[HSE06] In-vacancy defect near the interface of pseudomorphically strained In0.5Ga0.5As on InP(001), depth 8.1 Å in In0.5Ga0.5As from interface 1, 4 As nearest neighbours (remark: one site in one model; the defect moves or rebonds away from this site; not converged with the cell's size; this method missed its lab check): transition level above valence band of InP (+1/-2) = 0.94 eV, transition level below conduction band of InP (+1/-2) = 0.38 eV
[HISS] an In vacancy near the interface of Al2O3 on In-terminated InP(001), 1.2 Å into the InP from interface 1, the upper cation-terminated (001) face of InP against Al2O3, at a site bonded to 2 O + 2 P (remark: one site in one model; the defect moves or rebonds away from this site; includes a wider rearrangement of the stack; not converged with the cell's size; a charge may be bound only by the small cell; the same calculation in HSE06 missed its lab check): transition level above valence band of InP (+3/+1) = 0.69 eV
[HISS] H interstitial in the interfacial region of HfO2 on In-terminated (001) InP, 4.5 Å into the InP from interface 2, the lower cation-terminated (001) face of InP against HfO2, bonded to 1 H at charge +1, bonded to 1 In at charge -1 (remark: one site in one model; one charge is only metastable; the defect moves or rebonds away from this site; its depth differs with its charge; the same calculation in HSE06 missed its lab check): transition level above valence band of InP (+1/0) = 3.35 eV, transition level above valence band of InP (+1/-1) = 2.30 eV